Simulation summary

When O3-NaScO2 [R-3m] is calculated with HSE06, on the structure from r2SCAN, the high-frequency dielectric constant (HSE06) is 3.35.